{"compound": "rhombohedral magnesium indium telluride MgIn2Te4", "space_group": "R-3m", "method": "r2SCAN+rVV10", "In 5s PDOS per atom integrated over occupied states": 1.1, "In 5s-band center vs. VBM (occupied states) [eV]": -6.20, "In 5p PDOS per atom integrated over occupied states": 1.7, "Te 5s PDOS per atom integrated over occupied states": 1.8, "Te 5s-band center vs. VBM (occupied states) [eV]": -10.86, "Te 5p PDOS per atom integrated over occupied states": 4.6}
{"compound": "monoclinic strontium platinum phosphide SrPtP2", "space_group": "P2/m", "method": "r2SCAN", "atomic volume [Å3/atom]": 21.7}
{"compound": "Rb2SmPuTe4", "space_group": "P2/m", "method": "r2SCAN+rVV10", "total magnetization excluding 4f moments [μB per formula unit]": 0.00}
{"compound": "tetragonal Ca5ZnIn4 intermetallic", "space_group": "P4/mmm", "method": "r2SCAN", "width of the photon-energy range with hyperbolic dispersion [eV]": 0.00, "average imaginary part of the interband relative permittivity (800–2500 nm)": 15}
{"compound": "tetragonal strontium rhodium phosphide SrRh2P2", "space_group": "I4/mmm", "method": "r2SCAN", "average Sr Bader charge [e]": 1.43, "average Rh Bader charge [e]": -0.21, "average P Bader charge [e]": -0.50}
{"compound": "Sc4RhPd2Au", "space_group": "R-3m", "method": "r2SCAN", "optical reflectivity R at 450 nm [%]": 23, "optical reflectivity R at 550 nm [%]": 49, "optical reflectivity R at 633 nm [%]": 53, "optical reflectivity R at 650 nm [%]": 55}
{"compound": "hexagonal titanium copper gallium carbide Ti4CuGaC2", "space_group": "P-6m2", "method": "r2SCAN", "CIELAB lightness": 73, "CIELAB a* (+ red, − green)": -2, "colour coordinate b*": -1, "colour coordinate C* (CIELAB)": 2}
{"compound": "triclinic magnesium titanium vanadium oxide MgTi3V5O16", "space_group": "P1", "method": "r2SCAN+U", "bulk modulus B_0 [GPa]": 130}
{"compound": "orthorhombic NiIrSn2 intermetallic", "space_group": "Pmma", "method": "r2SCAN", "electronic density of states at the Fermi level N(E_F) [per eV per atom]": 0.48}
{"compound": "Cs2KMoF6", "space_group": "Fm-3m", "method": "r2SCAN+U", "closest Mo–F contact distance [Å]": 2.07, "closest K–F contact distance [Å]": 2.54, "closest Cs–F contact distance [Å]": 3.27}
{"compound": "La3FeBi", "space_group": "R3m", "method": "r2SCAN+rVV10", "Bi 6s PDOS per atom integrated over occupied states": 1.6, "mean energy of the filled bismuth 6s states measured from the Fermi level [eV]": -11.00, "Bi 6p PDOS per atom integrated over occupied states": 3.7, "mean energy of the filled bismuth 6p states measured from the Fermi level [eV]": -2.61}
{"compound": "monoclinic Mg2Ag3Ga8 intermetallic", "space_group": "C2/m", "method": "r2SCAN", "unscreened free-electron (Drude) plasma energy [eV]": 5.36, "minimum unscreened plasma energy over polarizations [eV]": 4.56, "lowest-energy plasmon [eV]": 12.48, "plasmonic quality factor −ε_1/ε_2 at 633 nm": 0.65, "total solar absorptance of an opaque surface [%]": 24, "daylight transmittance of a 10 nm film [%]": 14}